DFT results

C<sub>8</sub>H<sub>12</sub>N<sub>2</sub>O<sub>4</sub>S<sub>2</sub>Zn [P2<sub>1</sub>]; r²SCAN+rVV10 shifted to the HSE06 gap; direct optical absorption onset E<sub>onset</sub> at 1 μm⁻¹ 5.45 eV; calculated blueshift of the absorption onset from the bandgap 0.06 eV; direct optical absorption onset E<sub>onset</sub> at 10 μm⁻¹ 6.88 eV; α<sub>dir</sub>(589 nm) 0.00 per μm; theoretical maximum power conversion efficiency of a 0.5 μm thick solar cell from direct absorption 0.0 %
Ruddlesden–Popper SrPr<sub>2</sub>Al<sub>2</sub>O<sub>7</sub>; r²SCAN shifted to the HSE06 gap (remark: 4f levels left out); direct optical absorption onset E<sub>onset</sub> at 1 μm⁻¹ 6.10 eV; calculated blueshift of the absorption onset from the bandgap 1.56 eV; direct optical absorption onset E<sub>onset</sub> at 10 μm⁻¹ 6.63 eV; α<sub>dir</sub>(589 nm) 0.00 per μm; theoretical maximum power conversion efficiency of a 0.5 μm thick solar cell from direct absorption 0.0 %